r2SCAN run on HfMoN2 (space group P-6m2), neutral v_N center (next to 3 Hf and 2 Mo), calculated in a cell of 32 atoms finished: mean outward relaxation of the nearest neighbours around the defect = -0.077 Å, maximum change in position of a host atom = 0.120 Å
PBE run on In3Ga2P3Sb2 (space group Cm), neutral Ga_In center (next to 4 Sb), calculated in a cell of 30 atoms finished: mean outward relaxation of the nearest neighbours around the defect = -0.131 Å, maximum change in position of a host atom = 0.180 Å
r2SCAN run on Nb2W3 (space group I4/mmm), neutral v_W center (next to 8 W), calculated in a cell of 25 atoms finished: mean outward relaxation of the nearest neighbours around the defect = -0.042 Å, maximum change in position of a host atom = 0.043 Å
PBE run on Nb2CN (space group Pmm2), neutral v_Nb center (next to 4 C and 2 N), calculated in a cell of 32 atoms finished: mean outward relaxation of the nearest neighbours around the defect = 0.156 Å, maximum change in position of a host atom = 0.194 Å
LDA run on zinc-blende AlP, neutral P_Al center, calculated in a cell of 32 atoms finished: mean outward relaxation of the nearest neighbours around the defect = 0.021 Å, maximum change in position of a host atom = 0.021 Å
PBE run on TiNi6Al (space group P4/mmm), neutral Ti_Al center, calculated in a cell of 32 atoms finished: mean outward relaxation of the nearest neighbours around the defect = 0.006 Å, maximum change in position of a host atom = 0.012 Å
PBEsol run on GaAlO3 (space group P1), neutral v_O center (site 4 of 6), calculated in a cell of 30 atoms finished: mean outward relaxation of the nearest neighbours around the defect = -0.043 Å, maximum change in position of a host atom = 0.129 Å
PBEsol run on SnSi4C5 (space group P3m1), neutral C vacancy (site 2 of 5), 30-atom cell finished: mean outward relaxation of the nearest neighbours around the defect = -0.097 Å, maximum change in position of a host atom = 0.164 Å